Simulation summary

1. atomic F adsorbed on bare anatase TiO2(001), coverage 0.78 per nm²: rev-vdW-DF2//r2SCAN+rVV10 (remark: not checked against measurements; the real surface's reconstruction is left out; a bond of the surface opens) ΔE_ads (negative means binding) -3.05 eV, binding energy relative to ½ F₂ (negative = more stable than ½ F₂) -1.87 eV
2. acetylacetone (enol) adsorbed on Ge(100)-(2×1), with one OH and one H on each dimer, and every OH on the same side of the row, coverage 0.78 per nm², intact: ωB97M-V//r2SCAN+rVV10 (remark: not checked against measurements) ΔE_ads (negative means binding) -0.71 eV
3. atomic Cl adsorbed on Rh(111) precovered with 9.9 O per nm², 1.01 nm² cell: r2SCAN+rVV10//rev-vdW-DF2 (remark: the same calculation in rev-vdW-DF2 missed its lab check on clean surfaces; the layer rearranges into a higher form than its reference, and a lower one may exist; the search may have missed a lower arrangement of the layer; the slab's lower magnetic state isn't used) binding energy to the surface (negative if bound) -2.34 eV, change in E_ads with respect to the pristine surface (positive = less strongly bound) 1.47 eV
4. CH₃ on TiN(111) with surface NH groups at full coverage in the next nitrogen lattice positions, coverage 1.08 per nm², intact: rev-vdW-DF2 (remark: not checked against measurements; an idealized termination; at best metastable, as a reacted form is lower in r2SCAN+rVV10; a bond of the surface opens) ΔE_ads (negative means binding) -1.58 eV
5. SiCl₄/α-cristobalite SiO₂(101) with 4.9 Si–H nm⁻², coverage 0.61 per nm², intact: r2SCAN+rVV10 (remark: not checked against measurements) ΔE_ads (negative means binding) -0.32 eV
6. TiI₄ adsorbed on OH-terminated amorphous Al₂O₃ (7.2 OH nm⁻²), coverage 0.90 per nm², intact: r2SCAN+rVV10 (remark: not checked against measurements; partly dissociated, with a bond stretched by over 18%; one small patch, and a learned potential made the glass; the surface is metastable, as it has a lower form; a bond of the surface opens) ΔE_ads (negative means binding) -1.71 eV
7. BuPO3H2 adsorbed on Si0.5Ge0.5(100)-(2×1), with one H on each dimer atom, coverage 0.41 per nm², intact: HSE06-D3//r2SCAN+rVV10 (remark: not checked against measurements; one random arrangement of the alloy; at best metastable, as a reacted form is lower in r2SCAN+rVV10) ΔE_ads (negative means binding) -0.83 eV
8. adsorbed CH₄ on 4H-SiC(0001):H with every surface Si site bearing one H, coverage 1.02 per nm², intact: ωB97M-V//r2SCAN+rVV10 (remark: not checked against measurements) ΔE_ads (negative means binding) -0.11 eV
9. C₂H₅-precovered (6.2 nm⁻²), Al-terminated θ-CuAl₂(001) with adsorbed Al(C₂H₅)₃, 1.46 nm² cell: RPBE//rev-vdW-DF2 (remark: the same calculation in rev-vdW-DF2 missed its lab check on clean surfaces; the surface itself rearranges) binding energy to the surface (negative if bound) 0.36 eV
10. FeCp2 adsorbed on bare Cu(111), coverage 1.14 per nm², intact: vdW-DF2 (remark: the same calculation in r2SCAN+rVV10 missed its lab check) ΔE_ads (negative means binding) -0.46 eV
11. InCl₃ adsorbed on hydroxylated β-Ga₂O₃(010) with 5.8 terminal OH and 5.8 bridging OH per nm², coverage 0.73 per nm², intact: HSE06-D3//r2SCAN+rVV10 (remark: not checked against measurements; counts from the monomer, though the vapour can be largely dimers) ΔE_ads (negative means binding) -2.60 eV
12. Si(100)-(2×1) with one Cl on each dimer atom and adsorbed H₂O, coverage 0.85 per nm², intact: ωB97M-V//r2SCAN+rVV10 (remark: not checked against measurements) ΔE_ads (negative means binding) -0.44 eV
13. adsorbed RuF₃ on Al-terminated RuAl(100) carrying 11.2 pre-adsorbed F per nm², 1.07 nm² cell: optB88-vdW//rev-vdW-DF2 (remark: the same calculation in rev-vdW-DF2 missed its lab check on clean surfaces; the surface itself rearranges; the layer rearranges into a higher form than its reference, and a lower one may exist) binding energy to the surface (negative if bound) -3.93 eV
14. Ru(CO)₄ adsorbed on H-precovered Ru(0001) with 3.9 H atoms per nm², 1.02 nm² cell: optB88-vdW//rev-vdW-DF2 (remark: the same calculation in rev-vdW-DF2 missed its lab check on clean surfaces; a ligand is bound by another atom than usual; an adsorbed state may be short-lived; the search may have missed a lower arrangement of the layer) binding energy to the surface (negative if bound) -3.84 eV
15. TiCl₄ adsorbed on hydroxylated monoclinic HfO₂(1̄11), with 2.3 terminal OH, 2.3 bridging OH and 2.3 H₂O per nm², coverage 0.76 per nm², intact: r2SCAN+rVV10 (remark: not checked against measurements; partly dissociated, with a bond stretched by over 18%; a bond of the surface opens) ΔE_ads (negative means binding) -2.27 eV
16. CO₂ adsorbed on a free-standing hexagonal BN monolayer, coverage 0.74 per nm², intact: rev-vdW-DF2//r2SCAN+rVV10 (remark: not checked against measurements) ΔE_ads (negative means binding) -0.15 eV